{"formula": "TlPaB2O6", "sg": "#15", "xc": "r²SCAN with spin–orbit coupling", "spin splitting ΔEVB [meV]": 0.00, "linear-in-k valence-band spin-splitting parameter [eV Å]": 0.00, "CB spin splitting [meV]": 0.00, "spin-splitting parameter α of the conduction band [eV Å]": 0.00}
{"formula": "YCo4", "sg": "I4/mmm", "xc": "DFT-r2SCAN", "elastic stiffness constant C11 [GPa]": 198, "elastic stiffness constant C12 [GPa]": 86.6, "elastic stiffness constant C13 [GPa]": 110, "elastic stiffness constant C33 [GPa]": 196, "elastic stiffness constant C44 [GPa]": 63.8, "elastic stiffness constant C66 [GPa]": 49.1}